Calculated properties

Compound  System  Functional  Remark  ⁶⁷Zn quadrupolar coupling constant C_Q [MHz]
a-InGaZnO4 (cooling rate 3 K/ps)  Zn atom (bonded to 4 O; 2.07 Å from the defect) at an O vacancy (charge +2; the missing O was bonded to 1 In, 1 Ga and 2 Zn; nearest metals Zn at 2.1 Å, Zn at 2.3 Å, In at 2.5 Å, Zn at 3.0 Å and Ga at 3.1 Å)  LAK on r²SCAN geometries  such values missed their lab check; a learned potential made the glass; includes a lasting rearrangement of the glass  35.8